DFT results

We ran HSE12s on the Au-Ag-Cu compound Au<sub>6</sub>Ag<sub>5</sub>Cu (space group Immm) and found that its computed band gap E<sub>g</sub> is 0.0 eV.